Computed values

crystal & system & method & remark & E$_{TS}$ − E$_{IS}$ [eV] & reverse barrier [eV] & ΔE = E$_{final}$ − E$_{initial}$ [eV] \\
\hline
a Ga dangling bond (backed by two As and one O) near the interface of Al2O3 on Ga-terminated GaAs(001) & 0.5 Å into the GaAs from interface 2, the lower cation-terminated (001) face of GaAs against Al2O3, total charge 0, reaction: Ga• + H2 → Ga-H + H & r2SCAN meta-GGA & one path at one site in one model; the released atom ends up bonded, not free; not checked against measurements & 0.58 & 0.50 & 0.08 \\
vacant O site near the boundary between non-crystalline HfO$_2$ and non-crystalline Al$_2$O$_3$ & 5.0 Å into the amorphous Al2O3 from interface 1, total charge +2, reaction: H in the O vacancy + H on a nearby anion → the vacancy + H2 & r2SCAN meta-GGA & one path at one site in one model; not checked against measurements & 1.18 & 0.30 & 0.88 \\